{"formula": "ThHfMoRe3", "sg": "P6_3mc", "case": "no spin", "xc": "r²SCAN", "volume [Å³/atom]": 18.8}
{"formula": "Ti2ZnN", "sg": "Cmcm", "xc": "r²SCAN", "density [g/cm³]": 5.78, "energy above competing phases [meV/atom]": -8, "cohesive energy [eV/atom]": 5.08, "states at Fermi level [per eV per atom]": 0.52}
{"formula": "NaZr4(CN2)2N4", "sg": "P-6m2", "xc": "r²SCAN", "magnetic moment [μB/atom]": 0.00}
{"formula": "Pd3Cu2Au4Sn", "sg": "Pmmm", "xc": "r²SCAN+rVV10", "theoretical band gap [eV]": 0.00}